Computed values

According to HSE06 on r2SCAN geometries, an In atom (bonded to 5 O at 2.05 to 2.22 Å) in amorphous phase of In-Ga-Zn-O with 4:2:3 cation stoichiometry (pristine, quenched model 3) (remark: such values missed their lab check, which had only other elements; a learned potential made the glass) has a QCC C_Q for In-115 of 216 MHz. At the HSE06 on r2SCAN geometries level, an In atom (bonded to 5 O at 2.04 to 2.47 Å) in amorphous phase of In-Ga-Zn-O with 4:1:1 cation stoichiometry (pristine, quenched model 2) (remark: such values missed their lab check, which had only other elements; a learned potential made the glass) shows a QCC C_Q for In-115 of 279 MHz. At the r2SCAN level, an In atom (bonded to 4 O and 1 H; to 5 O without the defect; 1.90 Å from the defect) at interstitial H (charge -1; as H on metal; nearest metals In at 1.9 Å, In at 1.9 Å, In at 2.6 Å, In at 2.6 Å and In at 3.8 Å) in glassy In2O3 (remark: such values missed their lab check, which had only other elements; a learned potential made the glass; usually not the lowest form at this charge) shows a QCC C_Q for In-115 of 301 MHz and an asymmetry parameter η of the electric field gradient tensor of 0.71. According to HSE06 on r2SCAN geometries, an In atom (bonded to 6 O at 2.05 to 2.42 Å) in amorphous InGaZnO4 of low density (4.75 g/cm³) (defect-free, quenched sample 6) (remark: such values missed their lab check, which had only other elements; a learned potential made the glass) has a QCC C_Q for In-115 of 381 MHz. According to LAK on r2SCAN geometries, an In atom (bonded to 5 O at 2.07 to 2.25 Å) in non-crystalline In-Ga oxide of metal composition In:Ga = 1:2 (pristine, quenched model 2) (remark: such values missed their lab check, which had only other elements; a learned potential made the glass) has a QCC C_Q for In-115 of -261 MHz. According to r2SCAN, an In atom (bonded to 5 O; 3.53 Å from the defect) at an O vacancy (charge +2; the missing O was bonded to 3 In and 1 Ga; nearest metals In at 2.2 Å, Ga at 2.3 Å, In at 2.3 Å, In at 2.8 Å and Ga at 3.1 Å) in amorphous In-Ga oxide (In:Ga = 3:1) (remark: such values missed their lab check, which had only other elements; a learned potential made the glass) has a QCC C_Q for In-115 of -337 MHz and an asymmetry parameter η of the electric field gradient tensor of 0.21. At the HSE06 on r2SCAN geometries level, an In atom (bonded to 6 O at 2.09 to 2.36 Å) in amorphous In-Ga-Zn oxide (In:Ga:Zn = 2:1:1) (defect-free, quenched sample 7) (remark: such values missed their lab check, which had only other elements; a learned potential made the glass) shows a QCC C_Q for In-115 of 136 MHz. At the HSE06 on r2SCAN geometries level, an In atom (bonded to 5 O; 2.92 Å from the defect) at interstitial H (charge -1; as H on metal; nearest metals In at 1.9 Å, In at 2.0 Å, Ga at 2.6 Å, In at 2.9 Å and Ga at 3.4 Å) in non-crystalline In-Ga oxide of metal composition In:Ga = 1:1 (remark: such values missed their lab check, which had only other elements; a learned potential made the glass; usually not the lowest form at this charge; includes a lasting rearrangement of the glass) shows a QCC C_Q for In-115 of 357 MHz.